non-crystalline Ru65Zr35, generated by melt quenching | LDA on PBEsol geometries (remark: a learned potential made the glass) | density of states at the Fermi level: 0.94 states/(eV atom)
Cu3 Sn1 (Pmmn), Strukturbericht D0_a, b < c < a setting, shearing along [100] on (010), other stresses held at zero | PBEsol (remark: the same calculation in r2SCAN missed its lab check) | ideal shear strength (first peak of the true stress): 5.74 GPa
HfZrO4 (Pc), Sc on Hf's site next to a vacancy of O, polar orthorhombic phase, Hf and Zr in alternate (001) planes, charge +2, spin 1/2, on the O site with 2 Hf and 1 Zr at a mean 2.11 Å, about C1 symmetry, nucleus: Sc with 6 O at 2.05 to 2.24 Å, part of the defect, 2.24 Å from the atom with the most spin | r2SCAN on HSE06 geometries | net spin on the atom (in its Voronoi cell): -0.009 electrons
3C-GaP, Ag_Ga, M_tot = 3 μ_B at q = +1, M_tot = 2 μ_B at q = 0 | DD-r2SCAN (remark: the spin is unsure) | transition level above valence band (+1/0): 0.07 eV | transition level below conduction band (+1/0): 2.28 eV
hexagonal La2O3, B_La | DD-RSH-CAM (remark: r2SCAN misplaces the host's 4f levels; the host's gap may be too wide) | transition level above valence band (0/-1): 5.42 eV | transition level below conduction band (0/-1): 0.81 eV
H interstitial in amorphous In-Al-Zn-O (In:Al:Zn = 3:1:2), E_F at the CBM, referenced to ½H2 | HSE06 (remark: a learned potential made the glass; not checked against measurements) | standard deviation over sites of the formation energy (charge +1): 0.26 eV | standard deviation over sites of the formation energy (charge -1, counting only the hydride at -1): 0.25 eV
4H-SiC (P63mc), Nb on Si's site, in its lowest form at each charge | r2SCAN (remark: not checked against measurements) | relaxation volume (charge -1, Fermi level at the valence band top): 9.8 Å³ | relaxation volume (charge -1, Fermi level at the conduction band bottom): 9.4 Å³ | slope of the formation energy with tensile biaxial strain in the (001) plane (charge -1, Fermi level at the valence band top): -302 meV/% | slope of the formation energy with tensile strain under uniaxial stress along [100] (charge -1, Fermi level at the valence band top): -121 meV/%
diamond cubic Si (Fd-3m), Au_Si-S_Si, charge 0, spin 1/2, about Cs symmetry, nucleus: Si with 3 Si at 2.32 to 2.36 Å and 1 Au at 2.38 Å, 2.38 Å from the atom with the most spin, mean of 2 alike | HSE06 (remark: the isotropic part lacks core polarization) | principal ²⁹Si hyperfine value (smallest in size): -94.4 MHz | principal ²⁹Si hyperfine value (middle in size): -95.9 MHz | principal ²⁹Si hyperfine value (largest in size): -160 MHz